First-principles data

Formula, Symmetry, Case, Method, Remark, Result
zincblende GaAs, -, "O_As-B_Ga complex, in its lowest form at each charge", DD-r²SCAN, -, "relaxation volume at charge -1, Fermi level at the top of the valence band -25.9 Å³; V_rel (q = -1, E_F = CBM) -44.1 Å³; lowest (most negative or least positive) strain derivative of the formation energy among defect orientations, (001) biaxial tension, charge state -1, Fermi level at the valence band maximum 48 meV/%; maximum dE_f/dε over defect orientations for biaxial tensile strain in the (001) plane, q = -1, E_F at the VBM 320 meV/%; rate of change of the formation energy with uniaxial-stress tensile strain along [110], q = -1, Fermi energy at the valence band edge, lowest value over orientations 4 meV/%; upper limit over orientations of the formation energy vs. tensile strain slope, uniaxial stress along [110], charge -1, Fermi energy at the valence band edge 220 meV/%"
gaseous N2O⁺, -, "doublet, cation of: nitrous oxide", ωB97X-D3(BJ), -, least positive nitrogen partial atomic charge (Hirshfeld) 0.32 e; most positive N net atomic charge by Hirshfeld partitioning 0.38 e; Hirshfeld charge of the oxygen atom 0.29 e; min. Hirshfeld spin on one N atom -0.01; maximum Hirshfeld spin population ρ_s(N) 0.37; Hirshfeld spin population on the O atom 0.64
Pca2₁ ZrO2 with an uncompensated oxygen-vacancy concentration of 1.56% of the O sublattice, -, "stress-free, Zr32O63 cell", r²SCAN+rVV10, -, average Bader charge per Zr atom 2.65 e; average Bader charge per O atom -1.35 e
pair of neutral Ga and I atoms in vacuum, -, "lowest electronic state found, classical scattering by the repulsive part of the potential, by centre-of-mass energy", scalar-relativistic r²SCAN, not checked against measurements, momentum-transfer cross section at 100 eV 4.67 Å²; momentum-transfer cross section at 300 eV 2.95 Å²; momentum-transfer cross section at 1000 eV 1.65 Å²; momentum-transfer cross section at 3000 eV 0.866 Å²
LuPtGa, #62, "r2SCAN structure, axes b < a < c", LAK + Boltzmann transport with a constant mean free path, not checked against measurements, transverse orbital magnetoresistance Δρ/ρ at Bλ = 100 T nm (averaged over three axes) 2.4 %; transverse orbital magnetoresistance Δρ/ρ at Bλ = 1000 T nm (averaged over three axes) 50 %; ordinary (orbital) longitudinal magnetoresistance averaged over three axes at a field–mean-free-path product of 100 T nm 1.1 %; ordinary (orbital) longitudinal magnetoresistance averaged over three axes at a field–mean-free-path product of 1000 T nm 18 %
"reaction CHOH(a) → HCO(a) + H(a) on PtSi(011), Si termination, b < a < c axis convention", -, -, harmonic transition-state theory on RPBE//rev-vdW-DF2, -, "log10 of the forward rate coefficient in s⁻¹ at 200 °C 9.8; log10 of the forward rate coefficient in s⁻¹ at 300 °C 10.3; log10 of the forward rate coefficient in s⁻¹ at 400 °C 10.6; log10(k_rev/s⁻¹) at 300 °C, per site at unit coverages 4.5"
W, #223, "vacancy-trapped oxygen, the lowest of the inequivalent W sites, vacancies in equilibrium, under 1 bar of O2, if no compound forms", r²SCAN, not checked against measurements, log10 of the oxygen solubility (atoms per host atom) at 100 °C -27.0; log10 of the oxygen solubility (atoms per host atom) at 400 °C -16.8; log10 of the oxygen solubility (atoms per host atom) at 800 °C -12.0
β-Si3N4, -, "Fe_Si defect, charge -2, spin 2, about Cs symmetry, nucleus: Fe with 4 N at 1.95 to 1.97 Å, part of the defect and with the most spin", DD-PBE0 on HSE06 geometries, -, Voronoi atomic spin population ρ 3.575 electrons
gaseous ZrH3Cl⁻, -, "doublet, anion of: chlorotrihydridozirconium", ωB97X-D3(BJ), -, largest ∠H–Zr–H 118 deg
"a-InGaZnO4 (low density, 5.53 g/cc)", -, "O atom (bonded to 2 In and 1 Zn; 3.75 Å from the defect) at interstitial H (charge -1; as a hydroxyl; nearest metals In at 2.5 Å, Ga at 2.5 Å, Ga at 2.6 Å, Zn at 2.6 Å and In at 3.1 Å)", r²SCAN, "not checked against measurements; a learned potential made the glass; metals trap two of the electrons, and in HSE06 such forms are almost never as stable as charge +1; includes a lasting rearrangement of the glass; without the cell's charged background, about 0.2 eV higher per unit of positive charge; with the core hole its sign may differ", "O 1s binding energy shift in the initial-state approximation, relative to the O mean in the pristine film -0.47 eV; initial-state O 1s core-level shift (CLS) from the same atom's binding energy in the pristine structure 0.01 eV"
(100)-oriented ZrN with a clean surface, -, "etch step HCl(g) → Cl (on 1 Zr) + H (on 1 N) (HCl splitting its H-Cl bond, starting over Zr and N), 1.36 nm² cell", r²SCAN+rVV10, not checked against measurements; no saddle was found, E_TS − E_IS 0.00 eV
the reaction (Cp)* → cyclo[CCHCHCHCH]* + H* on Si-terminated CoSi2(111) precovered with 2.0 Co(Cp) per nm², -, 1.49 nm² cell, optB88-vdW//rev-vdW-DF2, the same calculation in rev-vdW-DF2 missed its lab check on clean surfaces' barriers, barrier height from the adsorbed reactant to the transition state 0.61 eV; reverse E_a relative to isolated adsorbed products 0.71 eV